Simulation summary

[SOGGA] Y2Mn2Ga2B in C2/m, +1% biaxial strain in the (100) plane: density of states within about 0.2 eV of the Fermi energy = 0.653 states/eV per atom
[r²SCAN] Sr2IrAl2 in C2/m, monoclinic: density of states within about 0.2 eV of the Fermi energy = 0.595 states/eV per atom
[PBEsol] Mn2FeGa in P4/mmm, tetragonal: density of states within about 0.2 eV of the Fermi energy = 0.827 states/eV per atom, ⟨v_F⟩ = 2.530 10⁵ m/s, spin polarization near the Fermi level = -0.41 %, maximum spin magnetic moment on a single atom = 1.920 μ_B, MAE per atom (> 0 for easy axis) = 0.118 meV/atom, MAE per unit volume (positive for easy-axis anisotropy) = 1.627 MJ/m³
[v2-sregTM] LaAgZn2 in Fm-3m, cubic: density of states within about 0.2 eV of the Fermi energy = 0.429 states/eV per atom, ⟨v_F⟩ = 4.669 10⁵ m/s
[PBEsol] YRh3B2 in P6/mmm, hexagonal: density of states within about 0.2 eV of the Fermi energy = 0.385 states/eV per atom, Voigt–Reuss–Hill shear modulus = 119.8 GPa, Hill-averaged Young's modulus = 306.6 GPa, c11 = 414.3 GPa, c12 = 120.1 GPa, c13 = 169.2 GPa
[vdW-DF3-opt1] TaSn2S2Se4 in Cm, monoclinic: density of states within about 0.2 eV of the Fermi energy = 0.222 states/eV per atom
[HSE06] MoB in I41/amd, +3% uniaxial strain along [001], other dimensions held: density of states within about 0.2 eV of the Fermi energy = 0.273 states/eV per atom, E_strain = 16.21 meV/atom, tension-positive uniaxial stress = 16.47 GPa
[r²SCAN] Ag5Pt2 in I4/mmm: density of states within about 0.2 eV of the Fermi energy = 0.547 states/eV per atom, Voigt–Reuss–Hill shear modulus = 40.05 GPa, Hill-averaged Young's modulus = 109.4 GPa, c11 = 216.3 GPa, c12 = 84.51 GPa, c13 = 115.1 GPa
[vdW-DF-C09] Mo2Nb2CN in P3m1, trigonal: density of states within about 0.2 eV of the Fermi energy = 0.517 states/eV per atom
[EV93] La3In2Ge4 in C2/m, monoclinic: density of states within about 0.2 eV of the Fermi energy = 0.465 states/eV per atom
[LDA] Cs2KVF6 in Fm-3m: density of states within about 0.2 eV of the Fermi energy = 0.822 states/eV per atom, spin polarization near the Fermi level = 100 %, maximum spin magnetic moment on a single atom = 1.813 μ_B
[r2SCAN+SOC] Ta2W3Mo2 in R-3m, +2% biaxial strain in the (0001) plane: density of states within about 0.2 eV of the Fermi energy = 0.387 states/eV per atom